C6H6O4 [P21], P = 4 GPa; rVV10; hole eff. mass (directional harmonic avg.): 2.437 m_0
Ca2WSeO8 [P2/c], +0.75% uniaxial strain along [100]; DFT-r2SCAN; hole eff. mass (directional harmonic avg.): 2.351 m_0; energy difference ΔE with respect to the unstrained lattice: 0.177 meV atom⁻¹; axial stress under uniaxial loading (tensile positive): 0.778 GPa
K4CdAsP [R3m]; DFT-r2SCAN; hole eff. mass (directional harmonic avg.): 2.157 m_0
SrMgS2O8 [R-3]; DFT-r2SCAN (remark: doubtful); hole eff. mass (directional harmonic avg.): 3.113 m_0
stannous oxide (SnO) [Pmn21], strained +1.8% in shear between [001] and [010]; r²SCAN+D3(BJ); hole eff. mass (directional harmonic avg.): 0.721 m_0; energy difference ΔE with respect to the unstrained lattice: 0.332 meV atom⁻¹; τ_shear: 0.318 GPa
B5SbAs4 [R3m]; GFN1-xTB (tight binding); hole eff. mass (directional harmonic avg.): 0.225 m_0
ScGeBiTe4, nanosheet, +3% in-plane biaxial strain; DFT (LDA); hole eff. mass (directional harmonic avg.): 0.552 m_0
Zn4S2SeTe [Pm], -1.6% biaxial strain in the (001) plane; DFT (LDA); hole eff. mass (directional harmonic avg.): 0.272 m_0
LiS [P63/mmc], +3% biaxial strain in the (0001) plane; vdW-DF3-opt1; hole eff. mass (directional harmonic avg.): 0.878 m_0
CsBe2I5 [C2]; DFT-PBEsol (remark: doubtful); hole eff. mass (directional harmonic avg.): 0.805 m_0
ScCa2TaO6 [Fm-3m]; TPSS (remark: doubtful); hole eff. mass (directional harmonic avg.): 1.285 m_0
C26H26Br2N2S3 [P-1]; rVV10 (remark: doubtful); hole eff. mass (directional harmonic avg.): 8.742 m_0